DFT results

Cd2SSe (space group R-3m) was studied in PBEsol+SOC, where its computed VBM–CBM gap equals 0.00 eV.